Crystal, Symmetry, System, Theory, Remark, Result
Mg4Cd4Zn7GeSe16, P1, -, HSEsol, -, E_form -0.9 eV per atom
Sc4Zr2C5, C2/m, -, r²SCAN, -, E_form -0.7 eV per atom
Sc5Ta6N12, R-3m, -, PBEsol, -, ρ_calc 10.16 g/cm^3; decomposition energy (negative if stable) 48 meV atom⁻¹; density of states at the Fermi energy 0.22 per eV per atom
Cu3TaTe4, Fmm2, -, HSE06, -, calculated energy band gap 1.6 eV
Y6HfTcSi8O28, P1, -, r²SCAN, -, modulus of elasticity in shear 58 GPa; elastic modulus 149 GPa
NaMn3Ir2As, P4/nmm, -, "r2SCAN, for its lowest face", -, surface energy γ 0.25 J/m2; work function 1.99 eV
half-Heusler MgNiSb, -, -, HSE06, -, E_form -0.5 eV per atom
Zn7AuTa16O48, C2/m, (010) face, r²SCAN, -, E_surf 1.1 J/m2
Ba5Sn2O9, C2, "(20-1) face, terminated at a different atomic plane", r²SCAN, may be polar, E_surf 0.8 J/m2
HgGeSe, P2_1/m, -, r2SCAN+rVV10, -, mean atomic volume 24 Å3/atom
LiBa24Sb6I29, Cm, -, HSEsol, -, mean atomic volume 48 Å3/atom
Cu4Mg8Al3GeSe16, Cm, -, r2SCANh, -, calculated energy band gap 0.6 eV
K7LaIrTa7O24, F222, -, r²SCAN, -, compression modulus 198 GPa
PbSc4Hf2O12, P1, "neutral point defect Va_O, O-rich conditions", r²SCAN, -, E_f 2.0 eV
CaMg2B30C6N24, P-3, -, r²SCAN, -, magnetic moment per atom 0.0 μB/atom
YPa3Pt4, P-1, (101) face, RPBE, -, H adsorption energy (RPBE) -0.43 eV; *CO adsorption energy ΔE from RPBE -1.75 eV; difference in adsorption energy (H minus CO) calculated with the RPBE functional 1.33 eV